Computed values

compound & case & functional & remark & result \\
\hline
gaseous TiBr & name: titanium monobromide & binary-encounter-Bethe (BEB) theory on Hartree-Fock orbitals with an ωB97M-V threshold & not checked against measurements; Hartree-Fock's electronic state may differ from DFT's & total electron impact ionisation cross-section at 8 eV 0.302 Å²; total electron impact ionisation cross-section at 10 eV 0.839 Å²; total electron impact ionisation cross-section at 12 eV 1.76 Å²; total electron impact ionisation cross-section at 15 eV 3.47 Å²; total electron impact ionisation cross-section at 20 eV 5.54 Å²; total electron impact ionisation cross-section at 30 eV 7.59 Å² \\
OH-terminated α-cristobalite SiO2(101) with 4.9 single Si-OH groups per nm² & band of the O-H stretch of hydrogen-bonded OH bonded to Si (2 modes per cell) at the reacting site before the step Hf-O-H* + ZrCl4 → Hf-O-ZrCl3* + HCl (earlier: HfCl4 binds at O-H and loses Cl as HCl, then H2O replaces the grafted group's Cl with OH, releasing HCl (three times)), 1.6 nm² supercell & DFT (PBEsol) & such values missed their lab check in r2SCAN+rVV10 & ω_harm (intensity-weighted mean) 3069 cm^-1 \\